DFT results

DFT-PBEsol gives In₄P₃As (P3m1) a calculated band gap of 0.28 eV.

DFT-HSE06 gives a ZrRhAs(101̄0) slab (P6̄2m) (t_film = 5.7 Å) (remark: doubtful: the cells may differ in a second way, such as a distortion that only some of them made, so their differences needn't come from the stated change) a density of states within about 0.2 eV of the Fermi level of 0.620 states/eV per atom.